Calculated properties

DD-RSH-CAM predicts that Li on Sb's site in rhombohedral Sb2Te3 (space group R-3m) has a shortest Li–Te separation, defect charge -2 of 2.89 Å and an off-center displacement of Li (charge state -2) of 0.04 Å.